DFT results

With r2SCAN, we obtain for a (100) film of Fe4Ni (about 12 Å thick ({211} on the underlying cubic axes), with Ru for the outermost Fe) (remark: doubtful) a work function of 4.60 eV. With LDA, we obtain for the (010) surface of CsK4 (space group C2/m) (14.7 Å film) a work function of 2.44 eV. With r2SCAN+rVV10, we obtain for MoPt2-type VPt2(001) surface (4.2 Å film) a work function of 5.59 eV. With LDA, we obtain for monoclinic PtPdTe4(010) surface (space group C2/m) (6.1 Å film) a work function of 5.16 eV.